## stannite-type Cu2ZnGeS4, substitutional Tb impurity at the Cu site, in the growth that favours it most
r2SCAN with HSE06 band edges results
remark: further charges may be stable
formation energy with the Fermi level at midgap: 3.20 eV

## wurtzite indium(III) antimonide, Ni incorporated on the In sublattice (NiIn), in the growth that favours it most
r2SCAN+rVV10 with HSE06 band edges results
remark: further charges may be stable
formation energy with the Fermi level at midgap: 1.70 eV